Simulation summary

| Compound | System | Method | Remark | m_Mn, magnetic moment of the Mn solute [Bohr magnetons] |
|---|---|---|---|---|
| Mn-for-Si substitution at the (101) twin boundary of MnP-structure NiSi | solute coverage 1.98 atoms/nm² | PBEsol | a lower structure may exist | 3.59 |